Simulation summary

- trigonal Ag2 In3 (space group No. 164): r2SCAN+D4 density of states within about 0.2 eV of the Fermi energy 0.377 states/eV per atom
- 3C-carborundum (space group No. 216), (110) surface plane, film thickness: 20.1 Å, termination: H: GGA-PBEsol ionization potential (IP) 5.04 eV
- MgZnSe2 (space group P3m1), (11-20) surface, 8.2 Å film: DFT-LDA (remark: doubtful: it includes the strain energy of another functional's geometry) surface energy σ 0.48 J m⁻²
- elemental silicon-III, substitutional arsenic dopant (As_Si), 3.12% As substitution: r²SCAN a-axis length 6.645 Å, average distance from the impurity site to the 4 nearest atoms 2.443 Å, volumetric strain based on volume per atom 0.038 %
- rhombohedral S1 Se1 Sn1 Zn1 (space group No. 160), 2D form, 2 monolayers: HSE06@PBE calculated E_g^dir 2.103 eV
- trigonal As2 Ga3 Sb1 (space group No. 156), selenium dopant on an antimony site (Se_Sb), on 1 of 4 sublattice sites: RPBE (remark: doubtful: it includes the strain energy of another functional's geometry) substitutional energy -0.43 eV
- LuNi4As2 (space group P42/mnm): GGA-PBEsol formation energy -0.67 eV/atom
- monoclinic As5 Ga1 In6 P2 (space group No. 8), neutral vacancy on the indium sublattice (V_In) (site 4 of 6), 42-atom host supercell: GGA-PBEsol (remark: doubtful: the moment doesn't fit the electron count, so bands are partly filled on this k-mesh) total spin moment m_s of the cell 0.683 μ_B, maximum local spin moment 0.089 μ_B
- face-centered cubic cobalt metal, (111) surface plane, 6.1 Å thick film: PET-OMat-S (machine-learned potential) surface energy σ 2.10 J m⁻²; vs measured: Co (Fm-3m): mean surface energy 1.95 J/m² (solid at melting point)
- orthorhombic Cd1 Ge1 S4 Zn1 (space group No. 74): GGA-PBE bulk modulus K 67 GPa
- monoclinic ordered AlP0.6As0.4 (space group No. 8), neutral vacancy on the phosphorus sublattice (V_P) (site 3 of 3), 30-atom cell, chemical potentials of the pure elements: SevenNet-0 (machine-learned potential) defect formation energy 3.80 eV
- Ru2GeSi (space group P21), (100) surface, 14.4 Å film: r²SCAN work function φ 4.59 eV
- trigonal ordered Sn0.5Ge0.5S2 (space group No. 156), neutral vacancy on the tin sublattice (V_Sn), 24-atom host supercell: r2SCAN+D3(BJ) calculated max. energy gap near E_F 0.279 eV, calculated occupied-unoccupied gap 0.279 eV
- rhombohedral Bi1 Sb1 Se3 (space group No. 160), 2D form, layer count 1: HSE06+D3(BJ) calculated E_gap 1.20 eV
- triclinic Bi1 Br4 I2 In1 (space group No. 1), 2D form, 2 monolayers: rVV10 ionization potential (IP) 6.72 eV
- γ-CuTi-type TiAg, gold dopant on a silver site (Au_Ag), on 1 of 16 sublattice sites: GGA-PBEsol a-axis length 2.879 Å, cell length c 8.004 Å, average distance from the impurity site to the 12 nearest atoms 2.881 Å, volumetric strain based on volume per atom -0.025 %
- rhombohedral B1 In1 P2 (space group No. 160), (11-20) surface plane, 5.4 Å thick film: GGA-PBE (remark: doubtful: it includes the strain energy of another functional's geometry) surface energy σ 0.06 J m⁻²
- monoclinic Al2 As1 Ga1 P2 (space group No. 8): LAK reciprocal of the direction-averaged inverse hole effective mass 0.316 mₑ
- monoclinic Bi3 Sb1 Te6 (space group No. 6): PET-MAD-S 1.6+D3(BJ) (machine-learned potential) atomic volume 34.5 Å3/atom
- Al2Ga2As3Sb (space group Pmm2): PBE+D3 CBM effective mass 0.13 mₑ
- cubic Ir2 Mg1 Si1 (space group No. 225), neutral antisite silicon on the iridium sublattice (Si_Ir), 32-atom host supercell: revTPSS density of states within about 0.4 eV of the Fermi energy 0.277 states/eV per atom
- tetragonal As2 Ru2 Sr1 (space group No. 139), (100) surface plane, 8.3 Å thick film: GGA-PBE density of states within about 0.2 eV of the Fermi energy 0.825 states/eV per atom
- Th2CoN3 (space group Immm): GGA-PBEsol atomic volume 13.7 Å3/atom
- Ga2AlAsSb2 (space group P3m1): SevenNet-l3i5 (machine-learned potential) atomic volume 27.8 Å3/atom